Computed values

CuAgSb2S4 in Pmn2_1
functional: LDA
remark: doubtful: it includes the strain energy of another functional's geometry
ΔH_mix relative to CuSbS2 (Pnma) and AgSbS2 (Pnma): 7.886 meV/atom